First-principles data

formula	case	method	remark	result
dissociation of aqueous [Al(HO2)(H2O)5]²⁺ into [Al(HO2)(OH)(H2O)4]⁺ and H⁺	ligand, in any protonation state: peroxide	r²SCAN-D4/SMD//B3LYP-D4 with 12 explicit outer waters	the same calculation in ωB97M-V/SMD missed its lab check; the method's mean absolute error on like measurements is 2.6 log units	pKa at 25 °C 4.2
Cl substituting for Si at the Σ9 (221)[1-10] symmetric tilt grain boundary in fluorite CoSi2	solute coverage 0.79 atoms/nm²	r²SCAN + Landauer transport	this method missed its lab check on pure metals' clean boundaries; may not be converged	specific resistance added to the clean boundary's -0.030 fΩ m²; specific resistance 1.95 fΩ m²; mean electron reflection probability 61.3 %; Landauer conductance per area 0.3141 ×10¹⁵ S/m²
interstitial H at the coincidence interface of B20 CoSi(001) with TiN(001)	one solute atom per 0.77 nm², matched at 4:9 surface cells, rotated by 0°, TiN strained by -2.4% and -2.4%	PBEsol	not checked against measurements; an idealized interface, with no sites tried inside the TiN; the interface was relaxed in a higher electronic state	segregation energy from an interstitial site in bulk CoSi (negative if bound) (most stable site) -0.65 eV
single P-for-Al substitution in the surface plane of IrAl(110) with mixed Al/Ir termination	-	BEEF-vdW on rescaled rev-vdW-DF2 geometries	the same calculation in rev-vdW-DF2 missed its lab check on pure metals	substitution energy (P taken from gaseous PH3 minus 3/2 H2, Al returned to solid Al) 0.87 eV; segregation energy (from the like site 4.4 Å deep, negative if this site is favored) -1.75 eV
clean (100)-oriented TiN surface	reaction [C4H9S]* + MoCl5 → Cl* + [C4H9S]MoCl4* at a full inhibitor layer of butanethiol (bound by BuSH → C4H9S* + ½ H2; 5.6 per nm²), 1.78 nm² supercell, gas pressure 10 Pa	transition-state theory on rev-vdW-DF2//r²SCAN+rVV10	not checked against measurements; from a constrained structure, not a true saddle; in the adsorbed product the ligand only bridges to the surface; other bonds change too; the adsorbed precursor is ionized, so this holds only at about one per cell; the product can fall back, so it assumes a further step that takes 1 s; the reference layer relaxed to a lower form; the top may be a constrained point on the way into the layer; with estimated vibrations	log10 of the net rate per site in s⁻¹, ignoring competing reactions (250 °C) -24.2; log10 of the net rate per site in s⁻¹, ignoring competing reactions (400 °C) -22.2; log10 of the net rate per site in s⁻¹, ignoring competing reactions (550 °C) -20.8
bridged organosilica glass (SiCOH) with 25% CH2 and 75% O bridges (simulated as Si32C16O48H32)	reaction Si-C + NH3 → Si-NH2 + H-C of one molecule with one Si-C bond, final state, single site selected for low ETS, initially d(Si–C) = 1.88 Å, attacked Si bonded to 1 O + 3 C, leaving C to 2 H + 2 Si at θ = 103°, 112°, 120° from this bond	r²SCAN+rVV10	the glass is a bond-switching model	Bader charge of the attacked Si 3.01 e; Bader charge of the leaving C -0.76 e; Bader charge of the molecule's N -1.68 e; Bader charge of the transferred H 0.06 e
uncovered (110) surface of SnO2 in the rutile structure	reaction Sn* + H(Me2amd)(g) → Sn(Me2amd)* + H* (on O) (Me2amd = N,N'-dimethylacetamidinate) at a top Sn atom (originally bonded to 5 O), A = 1.29 nm² per surface cell	rev-vdW-DF2//r²SCAN+rVV10	not checked against measurements; sensitive to the slab's thickness	reaction energy of the ligand's uptake -2.95 eV
near-interface Ti_Ga plus H in an a-Al2O3/a-InGa3Zn2O8 stack	in the amorphous InGa3Zn2O8, 2.2 Å away from interface 1	HISS	one site in one model; shallow levels aren't counted	stable charge with the Fermi level at the VBM of amorphous InGa3Zn2O8 2 e; stable charge with the Fermi level at the CBM of amorphous InGa3Zn2O8 1 e